With rev-vdW-DF2//r2SCAN+rVV10, we obtain for the reaction Hf(py)* + 4 F* → Hf vacancy + HfF4(py)(g) (py = pyridine) at a top Hf atom (originally bonded to already come out onto the surface, 6.3 Å from its site, and has 6 F) on HfO2(-111) (monoclinic, fluorinated surface, 18.3 F/nm²) (with surface reconstruction, 1.31 nm² surface cell) (remark: not checked against measurements; the surface has many rebuilt forms, and lower ones may exist; the surface is metastable, as it has a lower form) an energy to desorb the etch product of 2.65 eV. Calculations on gas-phase negative ion formation via e⁻ + PbOF2 → PbF2⁻ + O with r2SCAN-D4//ωB97X-D3(BJ) (remark: not checked against measurements) yield a thermodynamic threshold energy at 0 K of -0.61 eV. With ωB97X-D3(BJ), we obtain for gaseous TaF5(OH2) (name: aquapentafluorotantalum) a widest angle at tantalum between Ta–F and Ta–O bonds of 178 deg. Calculations on an O atom (bonded to 3 In and 1 Zn; 2.69 Å from the defect) at an O vacancy (charge 0; the missing O was bonded to 2 In, 1 Ga and 1 Zn; nearest metals Ga at 1.8 Å, In at 2.1 Å, In at 2.1 Å, Zn at 2.5 Å and Ga at 3.5 Å) in amorphous mixed oxide of indium, gallium and zinc in the atomic proportions 5:1:3 with LAK on r2SCAN geometries (remark: such values missed their lab check; a learned potential made the glass) yield a nuclear quadrupole coupling constant C_Q of ¹⁷O of -3.15 MHz. With rev-vdW-DF2, we obtain for Ti(CH3NCH2) adsorbed on the (110) facet of Al3Ti with Al as the terminating layer a net QTAIM charge on the adsorbate of -0.58 e, a work function shift on adsorption at 1 adsorbate per 1.4 nm² of -0.45 eV and an ω_max of the adsorbate (harmonic) of 2988 1/cm. Calculations on a Si dangling bond (backed by three Si) with added NH2 near the interface of HfO2 on Si(001) (top interface HfO2/Si(001), no. 1, 0.6 Å on the Si side) with DFT-HSE06 (remark: one site in one model; the site was built around H, so may be tight; a lower structure may be missing; the passivant also bonds to other atoms; not checked against measurements) yield a passivation reaction energy (negative if exothermic) exchanging atoms with N2 molecules and H2 molecules (Fermi level at mid-gap of Si) of -1.70 eV and a passivation energy with NH3, releasing 1/2 H2 (negative if exothermic, Fermi level at Si midgap) of -0.58 eV. Calculations on Nb-substituted 2H-MoSe2 (P63/mmc, 4.17% of Mo replaced, N_Nb = 6.7×10²⁰ cm⁻³) (non-SOC calculation, bulk layered phase, ordered array of charge-neutral dopants, undoped lattice constants from r2SCAN+rVV10) with HSE06 on r2SCAN+rVV10 geometries (remark: not checked against measurements) yield a rigid-band E_V − E_F of the undoped host at the same hole density of 0.303 eV and a Fermi-level DOS of the undoped crystal in the rigid-band approximation (RBA) at the same hole density p of 5e+21 per eV per cm³. Calculations on a vacancy of Hf in HfSiO4 [I41/amd] (net spin 1 μB at charge -1 and 0 μB at charge -2) with DFT-HSE06 (remark: one charge is never the lowest (negative U); the carrier changes its orbital on the way; such barriers missed their lab check, and real ones can be far lower) yield a Marcus-theory energy barrier to hole capture, initial charge -2 of 0.01 eV.